{"compound": "methylated amorphous SiO2 (a model of SiOCH), with 2.8 Si-CH3 and 1.4 OH per nm², carrying the product of O-H* + Ru(dmpd)2 → O-Ru(dmpd)* + Hdmpd", "system": "reaction Ru(dmpd)* + H2 → RuH* + Hdmpd, supercell area of 1.45 nm²", "method": "optB88-vdW//r2SCAN+rVV10", "remark": "not checked against measurements; a spin crossing wasn't calculated; one patch of a glass that a learned potential made; the precursor's own reaction is doubtful; the slab may have a lower form", "activation energy E_a referenced to the adsorbed state [eV]": 0.32, "ΔE‡ relative to the separated reactants [eV]": -0.18}
{"compound": "clean (100) surface of TiN", "system": "reaction Co(CO)3(NO) → O* + C3CoNO3* at a full inhibitor layer of aniline (bound by aniline → C6H6N* + ½ H2; 4.5 per nm²), less one molecule per cell,, A = 1.78 nm², P = 10 Pa", "method": "transition-state theory on rev-vdW-DF2//r2SCAN+rVV10", "remark": "not checked against measurements; from a constrained structure, not a true saddle; the top may be a constrained point on the way into the layer; with estimated vibrations", "base-10 logarithm of the per-site net rate in s⁻¹ at 150 °C, assuming no competing reactions": -0.8, "base-10 logarithm of the per-site net rate in s⁻¹ at 250 °C, assuming no competing reactions": -3.5, "base-10 logarithm of the per-site net rate in s⁻¹ at 350 °C, assuming no competing reactions": -5.4}
{"compound": "amorphous Al2O3 with 7.2 OH per nm²", "system": "reaction O-H* + MoF6 → O-MoF5* + HF at a full inhibitor layer of ethanol (bound by EtOH + OH* → C2H5O* + H2O; 5.4 per nm²), 1.11 nm² cell, gas at 10 Pa", "method": "transition-state theory on HSE06-D3(BJ)//r2SCAN+rVV10", "remark": "not checked against measurements; from a constrained structure, not a true saddle; one patch of a glass that a learned potential made; the slab has a lower form; with estimated vibrations", "base-10 logarithm of the per-site net rate in s⁻¹ at 250 °C, assuming no competing reactions": -2.5, "base-10 logarithm of the per-site net rate in s⁻¹ at 400 °C, assuming no competing reactions": -2.2, "base-10 logarithm of the per-site net rate in s⁻¹ at 550 °C, assuming no competing reactions": -1.9}
{"compound": "bare W(110)", "system": "tetrakis(dimethylamido)hafnium adsorbed on a full inhibitor layer of imidazole (bound by imidazole → C3H3N2* + ½ H2; 6.1 per nm²), less one molecule per cell,, 1.48 nm² cell", "method": "r2SCAN+rVV10", "remark": "the inhibitors move aside, over an unknown barrier", "shortest intermolecular H···H contact (molecule to inhibitor) [angstrom]": 2.12, "z(Hf, precursor) − z(top heavy atom, undisturbed layer) [angstrom]": 3.2, "total Bader charge of the adsorbed molecule [e]": -0.01}
{"compound": "bare cubic TaN(100), distorted", "system": "butanethiol adsorbed, 1.54 nm² cell", "method": "r2SCAN+rVV10", "remark": "not checked against measurements; a structure isn't fully relaxed; the ideal slab's distortion is peculiar to this cell", "energy change on adsorption of the intact molecule (negative if bound) [eV]": -1.38}
{"compound": "amorphous HfO2 surface with an OH density of 6.7 nm⁻²", "system": "reaction O-[C2H6ClSi]* + HfCl4 → O-HfCl3* + [C2H6ClSi]Cl at a full inhibitor layer of dichlorodimethylsilane (bound by SiMe2Cl2 + H* → SiC2H6Cl* + HCl; 3.3 per nm²), less one molecule per cell,, A = 1.19 nm², P = 10 Pa", "method": "transition-state theory on r2SCAN+rVV10", "remark": "not checked against measurements; an unconfirmed saddle; one patch of a glass that a learned potential made; with estimated vibrations", "log10 A (s⁻¹), reaction from the adsorbed state, 250 °C": 13.1, "decadic logarithm of the rate coefficient in s⁻¹ for reaction out of the adsorbed state at 250 °C": -5.9}
{"compound": "silicon (100)-(2×1) surface in which every dimer carries one NH2 group and one hydrogen atom (NH2 always on the same side of the row)", "system": "bis(cyclopentadienyl)ruthenium adsorbed, supercell area of 1.18 nm²", "method": "optB88-vdW//r2SCAN+rVV10", "remark": "not checked against measurements", "energy change on adsorption of the intact molecule (negative if bound) [eV]": -0.78}
{"compound": "4H-SiC(0001) with 1 ML of OH (one atop each surface Si)", "system": "reaction O-H* + Hf(OtBu)4 → O-Hf(OtBu)3* + tBuOH (Hf(OtBu)4 = tetrakis(tert-butoxo)hafnium), supercell area of 1.80 nm²", "method": "HSE06-D3(BJ)//r2SCAN+rVV10", "remark": "not checked against measurements; on the hexagonally stacked one of this polytype's two terraces", "reaction energy from the separated reactants to the separated products [eV]": -1.52}
{"compound": "bare Ru(0001)", "system": "reaction Ru(EtCp)2 → C14H17Ru* + H* (by C-H scission; Ru(EtCp)2 = bis(ethylcyclopentadienyl)ruthenium) at a full inhibitor layer of butyl(dimethylamino)dimethylsilane (bound by SiMe2(nBu)(NMe2) → SiC8H20N* + ½ H2; 1.9 per nm²), 1.57 nm² cell, gas at 10 Pa", "method": "transition-state theory on r2SCAN+rVV10", "remark": "not checked against measurements; an unconfirmed saddle; the inhibitors move aside, over an unknown barrier; with estimated vibrations", "Arrhenius activation energy of the surface reaction starting from the adsorbed state at 250 °C [eV]": 0.65, "log10 A (s⁻¹), reaction from the adsorbed state, 250 °C": 12.8, "decadic logarithm of the rate coefficient in s⁻¹ for reaction out of the adsorbed state at 250 °C": 6.6, "log k_b (base 10, backward reaction, s⁻¹) at 250 °C": 6.9, "log10 of the fraction of impinging molecules that react at 250 °C": -5.1}
{"compound": "disordered RuO2 on Ru(0001) with an OH density of 3.8 nm⁻² (ruthenium native-oxide model)", "system": "3-hexyne adsorbed, supercell area of 1.57 nm²", "method": "optB88-vdW//r2SCAN+rVV10", "remark": "not checked against measurements; its electronic state is in doubt; one patch of a glass that a learned potential made", "energy change on adsorption of the intact molecule (negative if bound) [eV]": -1.23}
{"compound": "clean Cu(111)", "system": "reaction [C4H9S]* + Ru(PhEt)(Et-chd) → [C4H9S]Ru(PhEt)* + Et-chd (Ru(PhEt)(Et-chd) = (1-ethyl-1,4-cyclohexadiene)(ethylbenzene)ruthenium) at a full inhibitor layer of butanethiol (bound by BuSH → C4H9S* + ½ H2; 6.1 per nm²), less one molecule per cell,, A = 1.48 nm², P = 10 Pa", "method": "transition-state theory on rev-vdW-DF2//r2SCAN+rVV10", "remark": "not checked against measurements; from a constrained structure, not a true saddle; its electronic state is in doubt; the final products' energy is unknown; with estimated vibrations", "base-10 logarithm of the per-site net rate in s⁻¹ at 150 °C, assuming no competing reactions": -42.5, "base-10 logarithm of the per-site net rate in s⁻¹ at 250 °C, assuming no competing reactions": -34.3, "base-10 logarithm of the per-site net rate in s⁻¹ at 350 °C, assuming no competing reactions": -28.7}
{"compound": "a-Si3N4 slab terminated by NH2 (4.3 nm⁻²) and NH (4.3 nm⁻²)", "system": "reaction N-H* + HfCp(NMe2)3 → N-Hf(C5H5)(NMe2)2* + HNMe2 (HfCp(NMe2)3 = (cyclopentadienyl)tris(dimethylamido)hafnium), supercell area of 1.16 nm²", "method": "ωB97M-V//r2SCAN+rVV10", "remark": "not checked against measurements; its edge-sharing tetrahedra may be unusually reactive; one patch of a glass that a learned potential made; the slab has a lower form", "adsorbed-product state energy with respect to the isolated reactants [eV]": -1.23, "reaction energy from the separated reactants to the separated products [eV]": -1.00, "desorption energy E_des of the gas-phase product [eV]": 0.23}
{"compound": "bare W-terminated (0001) surface of WC", "system": "reaction Hf(NMe2)4 → C8H23HfN4* + H* (by C-H scission; Hf(NMe2)4 = tetrakis(dimethylamido)hafnium) at a full inhibitor layer of (dimethylamino)trimethylsilane (bound by SiMe3(NMe2) → SiC4H12N* + CH3*; 1.1 per nm²), supercell area of 0.88 nm²", "method": "r2SCAN+rVV10", "remark": "not checked against measurements; from a constrained structure, not a true saddle", "ΔE‡ relative to the separated reactants [eV]": -0.32, "activation energy E_a referenced to the adsorbed state [eV]": 0.70, "transition-state energy difference between the inhibited and uninhibited surfaces (inhibited − uninhibited, each at its best site) [eV]": 3.03}